Computed values

Within r2SCAN+rVV10, ZrSnSi2Se6 in P312 is found to have a heat of formation of -0.76 eV atom⁻¹.

Mg3GeBr3 in Pm-3m was studied in GGA-PBEsol, where its heat of formation equals -0.78 eV atom⁻¹.

Within r2SCAN+rVV10, Tl5SrTiNbSe8 in P21212 is found to have a heat of formation of -0.94 eV atom⁻¹.

Within r²SCAN, NaAlSi3As2 in R3m is found to have a heat of formation of -0.30 eV atom⁻¹.

Ta2W3Sn2 in I4/mmm was studied in r²SCAN, where its heat of formation equals 0.14 eV atom⁻¹.

Within r²SCAN, ScVB4 in P6/mmm is found to have a heat of formation of -0.88 eV atom⁻¹.

Within r²SCAN, In6SnO7(OH)7 in P1 is found to have a heat of formation of -1.53 eV atom⁻¹.

Within GGA-PBEsol, TiV2B6 in Cmmm is found to have a heat of formation of -0.90 eV atom⁻¹.

Within r2SCAN+rVV10, InSiPS in R3m is found to have a heat of formation of -0.35 eV atom⁻¹.

Within r²SCAN, Ba2La2HfTi3O10N2 in P1 is found to have a heat of formation of -3.25 eV atom⁻¹.

ZnTa2O6 in Imm2 was studied in r2SCANh, where its heat of formation equals -2.76 eV atom⁻¹.

GeNbOBr5 in Cm was studied in r²SCAN, where its heat of formation equals -1.14 eV atom⁻¹.